DFT results

TiPd6In (P4/mmm), neutral Pd vacancy (next to 2 In, 8 Pd and 2 Ti), 32-atom cell / r2SCAN / mean outward shift of the defect site's first shell of neighbours -0.046 Å / largest shift of a host atom 0.141 Å
monoclinic NiRhMg<sub>2</sub>Sb<sub>2</sub> (C2/c, no. 15), bismuth atom occupying an antimony lattice site, 1 in 8 / r2SCAN+SOC / substitution energy 0.8 eV
orthorhombic AuCu<sub>5</sub>Pt<sub>4</sub>Ba<sub>2</sub> (Cmmm, no. 65) / r2SCAN / mean distance from Cu to its 8 nearest neighbours 2.680 Å
rhombohedral Mo<sub>3</sub>Ti<sub>4</sub> (R-3m, no. 166) / HSE06 / density of states within about 0.2 eV of the Fermi level 0.957 states/eV per atom
rhombohedral Ge<sub>2</sub>Si<sub>7</sub>C (R3m, no. 160), neutral silicon monovacancy (site 1 of 7), 30-atom cell, from the pure elements / r2SCAN / formation energy 2.5 eV
CsS3 (P-1), (010) surface, 9.1 Å film / PBEsol / electron affinity 2.7 eV
TiSiO4 (P-421m) / HSE06 / lattice constant a 4.362 Å / lattice constant c 5.667 Å / density 4.311 g/cm³ / mean distance to the nearest neighbour 1.796 Å / shortest distance between two atoms 1.762 Å
AuInSn (F-43m) / rMGGAC (remark: doubtful) / density of states within about 0.4 eV of the Fermi level 0.359 states/eV per atom